* the reaction Ru(acac)3* → Ru(CH3C(O)CHC(CH2)O)(acac)2* + H* on Ru(10-15) precovered with 5.9 Si per nm², 1.69 nm² cell, acac: acetylacetonate: harmonic transition-state theory on rev-vdW-DF2 (remark: this method missed its lab check on clean surfaces' barriers; may be too fast, as any rise to the separated fragments isn't counted) log10(k1/s⁻¹), forward step, T = 200 °C 11.2, log10(k1/s⁻¹), forward step, T = 300 °C 11.6, log10(k1/s⁻¹), forward step, T = 400 °C 11.9, log10 of the reactive sticking coefficient at 300 °C 0.0
* single Y atom on Se-deficient freestanding monolayer 1T-PtSe2, with a closest pair of Se atoms removed from the top and bottom surfaces: RPBE on r²SCAN+rVV10 geometries (remark: the same calculation in r2SCAN+rVV10 missed its lab check) penetration transition-state energy vs. free atom -5.38 eV, energy relative to an adatom on the pristine sheet at the transition state for passing through -1.84 eV
* tetragonal (P42/nmc) ZrO2 with Sr on 6.25% of the cation sites and Ta on 12.5% of the cation sites, stress-free, one quasi-random Zr26Ta4Sr2O64 cell: r²SCAN+rVV10 (remark: not checked against measurements; the tetragonal cell is distorted, and is tetragonal only on average; the atoms moved further after the cell was relaxed, which leaves some stress) tr(ε∞)/3 4.98
* atomic F on Si-terminated tetragonal MoSi2(112) with 16.9 F per nm² preadsorbed, simulation cell of 1.24 nm² in the surface plane: optB88-vdW//rev-vdW-DF2 (remark: the same calculation in rev-vdW-DF2 missed its lab check on clean surfaces; the surface itself rearranges; the layer has a lower arrangement that the search missed; may include a further rebuilding of the surface) adsorption energy E_ads (negative = bound) -4.61 eV, E_ads − E_ads(clean surface), positive if weaker 0.99 eV
* Ta4N5 (I4/m), Ta-site Ca: PBEsol on r²SCAN geometries (remark: not checked against measurements) defect formation energy of dissolved Ca, chemical potentials fixed by bulk Ca and bulk Ta 0.96 eV
* hydroxylated m-HfO2(-111), OH_t = 2.3 nm⁻² and OH_br = 2.3 nm⁻² (t = terminal, br = bridging), reaction O-H* + Cu(hfac)2 → O-Cu(hfac)* + Hhfac (first ligand exchange), 1.31 nm² slab cell: RPBE//r²SCAN+rVV10 (remark: not checked against measurements; a bond of the adsorbed molecule has already changed) precursor-state adsorption energy before reaction (negative = bound) 0.83 eV
* sphalerite (ZnS), In(i) migration, path: the lowest for long-range travel, charge +1: r2SCAN (remark: not checked against measurements) E_mig 0.39 eV
* bare Mo(110), band of the C-H stretch of CH3 bonded to C (the higher in wavenumber of 2 such; one mode per cell) at the reacting site before the step Et* + H* → C2H6 (earlier: C2H6 dissociates at a bond to H), 1.1 nm² cell: PBEsol (remark: not checked against measurements) infrared intensity per cell for polarization perpendicular to the surface 4.4 km/mol
* GaN (P63mc), Cu interstitial at a perfect basal screw dislocation, Burgers vector 1/3⟨11-20⟩, line along ⟨11-20⟩, core structure: shuffle set, in the middle of a six-membered ring, one defect per 12.7 Å of line: HSE06 on r²SCAN geometries (remark: the same calculation in r2SCAN missed its lab check in Si; the core shifts or is rebuilt, so it depends on the defects' spacing) binding energy to the dislocation (positive = attractive) at a Fermi level 0.16 eV above the VBM 2.45 eV, binding energy to the dislocation (positive = attractive) at a Fermi level 2.98 eV above the VBM 2.50 eV
* β-Si3N4 (P63/m), Hf on Si's site next to a vacancy of N, charge 0, spin 1/2, on the N site with 3 Si at a mean 1.73 Å, about Cs symmetry, nucleus: N with 3 Si at 1.75 to 1.79 Å and 1 Hf at 2.74 Å, 2.74 Å from the atom with the most spin: HSE06 ¹⁴N isotropic hyperfine coupling constant 33.6 MHz, ¹⁴N anisotropic hyperfine constant b (A∥ = a + 2b) 3.05 MHz, ¹⁴N nuclear quadrupole coupling constant -1.88 MHz, ηQ 0.11, spin density integrated over the atom's Voronoi cell 0.072 electrons, net s-electron spin within the atom's projector augmented-wave sphere 0.011 electrons
* Si4O5N2 on Si(001), Si atom (bonded to 1 P at 2.26 Å and 3 Si at 2.36 to 2.39 Å; bonded to the added P; 2.1 Å into the Si from the interface) at a Si dangling bond (backed by three Si, a centre of the Pb family) with P in place of the Si (charge 0; 0.9 Å into the Si from the interface) in a stack: HSE06 ΔSCF (remark: atoms' shifts narrowly missed their lab check; one small model of the interface; the frozen core made Si's shifts 12% too large in test molecules) Si 2p core-level shift relative to the same atom in the defect-free structure 0.44 eV
* single Cs atom on Se-deficient freestanding monolayer InSe, one Se atom removed from the top surface: RPBE on r²SCAN+rVV10 geometries (remark: the same calculation in r2SCAN+rVV10 missed its lab check) Eb at the lowest-energy site, relative to the free atom (positive = bound) 2.02 eV, most favourable site energy, adatom on the perfect sheet taken as zero -0.60 eV